We ran DFT-LDA on a neutral Br vacancy in a sheet of YHBrI (36-atom cell) (remark: doubtful: differences from other cells or methods may come from unequal k-meshes, smearings or other settings) and found that its maximum local spin moment is 0.085 μB.

We ran DFT (PBEsol) on FeTa2O6 in C2/m and found that its maximum local spin moment is 3.370 μB. In the lab, FeTa2O6 (P42/mnm) shows an ordered moment of 4.08 μB (for Fe).

We ran optB88-vdW on LiSc2RuO6 in P21/c (remark: not the ground state) and found that its maximum local spin moment is 1.812 μB.

We ran HSE06 hybrid DFT on substitutional N on the O site (site 6 of 7) in La3TaO7 in P-1 (1 in 28) (remark: doubtful: two programs disagree under PBEsol) and found that its maximum local spin moment is 0.727 μB.

When La4Ni3O8 in I4/mmm is calculated with HSE06 hybrid DFT, the maximum local spin moment is 0.793 μB.

We ran r2SCAN meta-GGA on the (001) face of CuMoO4-III (17.4 Å film) (remark: not the ground state; doubtful: two programs disagree under PBEsol) and found that its maximum local spin moment is 0.689 μB.

When the (11-20) face of GdCuGe in P63/mmc (4.2 Å film) is calculated with HSE06 hybrid DFT, the maximum local spin moment is 7.072 μB.

We ran r2SCAN meta-GGA on neutral antisite vanadium on the Li sublattice in LiVN2 in I-42d (40-atom cell) (remark: doubtful) and found that its maximum local spin moment is 1.504 μB.

We ran r2SCAN meta-GGA on Hf2TaTiO8 in C222 and found that its maximum local spin moment is 0.824 μB.

When HfVF6 in Fm-3m is calculated with r2SCAN meta-GGA, the maximum local spin moment is 2.416 μB.

When Ba2V3O9 in P21 is calculated with DFT-LDA, the maximum local spin moment is 0.877 μB.

When neutral antisite Nb on the Al sublattice in AlNbO4 in C2/c (24-atom cell) is calculated with DFT (PBEsol) (remark: doubtful: the result may have an error that comes from the set-up or the analysis), the maximum local spin moment is 0.122 μB.

We ran DFT (PBEsol) on the (100) face of NbVN2 in Imm2 (5.7 Å film) (remark: doubtful) and found that its maximum local spin moment is 1.086 μB.

We ran r2SCAN meta-GGA on substitutional W on the Si site in K2NiF4-type Ca2SiO4 (1 in 5) (remark: doubtful: two programs disagree under PBEsol) and found that its maximum local spin moment is 0.990 μB.

We ran rVV10 on substitutional Cr on the Nb site in 2H-NbSe2 (1 in 8) and found that its maximum local spin moment is 2.170 μB.

We ran r2SCAN meta-GGA on a neutral Ba vacancy (site 1 of 2) in Ba3Ti2PbO9 in Amm2 (30-atom cell) and found that its maximum local spin moment is 0.713 μB.